## simple cubic Sn, at 1 gigapascals
PBE results
compression modulus: 51 GPa
expt.: Sn (tetragonal, I41/amd) at ambient pressure: bulk modulus 55.4 GPa (298 K)